First-principles data

CuGePS in R3m | WC | lowest optical phonon frequency at Γ (imaginary shown as negative): 70.72 cm^-1
Re₂SSeTe₂ in #156 | DFT-LDA | mean atomic volume: 20.6 Å^3/atom